Computed values

## trigonal In3AlGa2N6 (10-10) surface (P31m), 5.1 Å thick film
DFT-PBE results
ionization potential: 5.2 eV

## rhombohedral NiCuAl5 (R3m), neutral aluminum vacancy (site 3 of 5), 28-atom supercell, referenced to the pure elements
DFT-PBEsol results
E_form: 0.9 eV

## Ag3O4 (P21/c), (010) surface, 13.8 Å film
DFT-PBEsol results
E_vac − E_F: 6.1 eV

## rocksalt lead telluride (001) surface (Fm-3m), 16.4 Å thick film
DFT-PBEsol results
ionization potential: 4.3 eV
measured: PbTe (Fm-3m): ionisation energy 5 eV (sum of gap and electron affinity)